Computed values

| formula | space group | case | theory | remark | energy relative to the I-4 order [meV/atom] |
|---|---|---|---|---|---|
| CuHg2GaS4 | Aem2 | - | DFT (LDA) | doubtful: it includes the strain energy of another functional's geometry | 9.133 |
| orthorhombic LiGaSnSe4 | No. 40 | - | r²SCANh | doubtful: it includes the strain energy of another functional's geometry | 75.26 |
| orthorhombic Cu2ZnGeTe4 | No. 40 | - | DFT (LDA) | doubtful: it includes the strain energy of another functional's geometry | 45.69 |
| orthorhombic InGa2AlSb4 | No. 42 | - | DFT-HSE06 | doubtful: it includes the strain energy of another functional's geometry | 2.269 |
| orthorhombic Ag2CuPS4 | No. 42 | - | vdW-DF3-opt2 | doubtful: it includes the strain energy of another functional's geometry | 36.06 |
| orthorhombic SnGe2C4Si | No. 40 | - | GFN1-xTB (tight binding) | - | 6.368 |
| monoclinic BeAg2SiS4 | No. 5 | C2 configuration | MS1 | doubtful: it includes the strain energy of another functional's geometry | 94.76 |
| orthorhombic MgAg2SnTe4 | No. 40 | - | DFT-PBEsol | - | 4.104 |
| orthorhombic MgCuAgI4 | No. 40 | - | DFT-HSE06 | - | 6.088 |
| tetragonal Na2AgBiS4 | No. 112 | ordered, space group P-4, 67% unlike pairs | DFT-PBEsol | - | 33.47 |
| orthorhombic CuAgAl2Te4 | No. 39 | - | DFT (LDA) | - | 38.35 |
| monoclinic MgCdGe2As4 | No. 5 | C2 configuration | DFT-PBEsol | - | 0.680 |
| orthorhombic Li2BeSiTe4 | No. 42 | - | SevenNet-0 (machine-learned potential) | - | 18.54 |
| orthorhombic ZnGa2Po4 | No. 42 | - | PBEsol+D3 | doubtful: it includes the strain energy of another functional's geometry | 7.630 |
| orthorhombic Ag2MnGaSe4 | No. 40 | - | TM | doubtful: it includes the strain energy of another functional's geometry | 22.72 |
| orthorhombic CdHgZn2S4 | No. 40 | - | DFT-HSE06 | - | 14.37 |
| triclinic Mg4SeSTe2 | No. 1 | - | DFT-PBEsol | - | 13.67 |
| CsRb2ReO4 | I-42m | - | B1WC | doubtful: it includes the strain energy of another functional's geometry | -5.788 |
| orthorhombic BeZnSnGeP4 | No. 39 | - | HSEsol | doubtful: it includes the strain energy of another functional's geometry | 33.66 |
| orthorhombic Cd2SnSiAs4 | No. 40 | - | DFT-r2SCAN | - | 39.13 |
| triclinic NaLiInGaS4 | No. 1 | - | TM | doubtful: it includes the strain energy of another functional's geometry | 69.28 |
| Al4Si2SeS | Aem2 | - | DFT-PBEsol | - | 29.65 |
| orthorhombic Ag2CuInS4 | No. 42 | - | vdW-DF-cx | doubtful: it includes the strain energy of another functional's geometry | -2.861 |
| orthorhombic MgZnSn2As4 | No. 42 | - | r²SCAN0 | doubtful: it includes the strain energy of another functional's geometry | 8.534 |
| BeZnGe2N4 | Aem2 | - | DFT-PBEsol | doubtful: it relaxed to a cell whose proportions differ from the given one's by over 8% | 50.36 |
| orthorhombic Cu2SnSiP4 | No. 40 | - | DFT (LDA) | doubtful: it includes the strain energy of another functional's geometry | 9.645 |
| monoclinic BeZnSiGeAs4 | No. 5 | C2 configuration | DFT (LDA) | doubtful: it includes the strain energy of another functional's geometry | -1.451 |
| orthorhombic Li2InBS4 | No. 42 | - | r²SCAN0 | doubtful: it includes the strain energy of another functional's geometry | 30.93 |
| orthorhombic BeAg2GeSe4 | No. 39 | - | HSE12s | doubtful: it includes the strain energy of another functional's geometry | 107.4 |
| Zn2SnGeAs4 | Aem2 | - | DFT-PBEsol | - | 24.23 |